Calculated properties

| compound | space group | system | theory | avg. distance from Co to its 6 NNs [Å] |
|---|---|---|---|---|
| HfPtCo2Ni2 | Imm2 | 3 + 3 superlattice | PBEsol | 2.358 |